crystal  space group  system  theory  remark  result
monoclinic V-Ir-Ni compound VIr2Ni2  C2/m  -  r2SCAN+rVV10  doubtful: the average over energy may be far from the value at the Fermi level itself, and can even change the other way  density of states N(E) averaged over approximately EF ± 0.2 eV 1.203 states/eV per atom
cubic La-Ni-Zn compound La2NiZn  Fm-3m  lattice parameters set to Y2NiZn values  optB88-vdW  -  density of states N(E) averaged over approximately EF ± 0.2 eV 0.927 states/eV per atom; average band velocity magnitude at EF 3.958 10⁵ m/s; highest spin magnetic moment among all atomic sites 0.000 Bohr magnetons
delta-WN  P-6m2  -1% biaxial strain in the (10-10) plane  r2SCAN+SOC  -  density of states N(E) averaged over approximately EF ± 0.2 eV 0.499 states/eV per atom; average band velocity magnitude at EF 6.946 10⁵ m/s
Mn2Ge  P63/mmc  -0.5% biaxial strain in the (0001) plane  r2SCAN  -  density of states N(E) averaged over approximately EF ± 0.2 eV 0.477 states/eV per atom; degree of spin polarisation around EF -18.32 %; highest spin magnetic moment among all atomic sites 3.436 Bohr magnetons; strain energy Es 0.563 meV/atom; ⟨σ∥⟩ (tension positive) -1.469 GPa
trigonal SnHfS3Te  P3m1  -  optB86b-vdW  -  density of states N(E) averaged over approximately EF ± 0.2 eV 0.267 states/eV per atom
trigonal Hf2TaS2Se4  P3m1  -  r2SCAN  -  density of states N(E) averaged over approximately EF ± 0.2 eV 0.264 states/eV per atom
SrAg3Ga2  P6/mmm  -  SCAN  -  density of states N(E) averaged over approximately EF ± 0.2 eV 0.459 states/eV per atom
tetragonal Ni2Cu2AsP  P4mm  -  LDA  -  density of states N(E) averaged over approximately EF ± 0.2 eV 0.652 states/eV per atom
Mg2PtZn  P4/mmm  -  r2SCAN  -  density of states N(E) averaged over approximately EF ± 0.2 eV 0.285 states/eV per atom; ħω_p (directional average) 7.743 eV; ħω_p,ab 7.835 eV; bare c-axis plasma frequency ωp,c 7.554 eV; orientation-averaged ρλ product 9.459 10⁻¹⁶ Ω m²; product of resistivity and electron mean free path in the ab plane 9.309 10⁻¹⁶ Ω m²
orthorhombic molybdenum phosphide MoP2  Cmc21  +2% biaxial strain parallel to (100), zero out-of-plane strain  r2SCAN  -  density of states N(E) averaged over approximately EF ± 0.2 eV 0.158 states/eV per atom; strain energy Es 16.24 meV/atom; ⟨σ∥⟩ (tension positive) 8.372 GPa
δ1-MoN  -  +3.6% shear deformation between [11-20] and [0001]  HSE06  -  density of states N(E) averaged over approximately EF ± 0.2 eV 0.450 states/eV per atom; average band velocity magnitude at EF 7.390 10⁵ m/s; strain energy Es 6.261 meV/atom; shearing stress 5.448 GPa
Co2TaAl3  Cmmm  -  PBEsol  -  density of states N(E) averaged over approximately EF ± 0.2 eV 0.690 states/eV per atom; arithmetic mean of the Voigt and Reuss shear moduli 64.22 GPa; VRH Young's modulus 171.2 GPa; Poisson's ratio (Voigt–Reuss–Hill average) 0.333; isotropic aggregate VP 5.697 km s⁻¹; aggregate shear-wave velocity VS 2.853 km s⁻¹
tetragonal Nb-V-Rh compound Nb2VRh  P4/mmm  +1.5% biaxial strain parallel to (001)  PBEsol  -  density of states N(E) averaged over approximately EF ± 0.2 eV 0.892 states/eV per atom; average band velocity magnitude at EF 2.982 10⁵ m/s; strain energy Es 6.721 meV/atom; ⟨σ∥⟩ (tension positive) 4.534 GPa
rhombohedral nickel indium tin selenide Ni3InSnSe2  R-3m  -  LDA  -  density of states N(E) averaged over approximately EF ± 0.2 eV 0.510 states/eV per atom
tetragonal scandium copper silicide ScCu2Si2  I4/mmm  -  HSE06  -  density of states N(E) averaged over approximately EF ± 0.2 eV 0.171 states/eV per atom
Ti2Cd  I4/mmm  on the lattice of Ti2Zn  HSE06  -  density of states N(E) averaged over approximately EF ± 0.2 eV 0.528 states/eV per atom; average band velocity magnitude at EF 4.125 10⁵ m/s